Calculated properties

Formula  Symmetry  Functional  Longitudinal elastic constant supplied to AMSET [GPa]
Ga2SbSe4  P4/nnc  strained cells' stresses (r2SCAN+rVV10)  56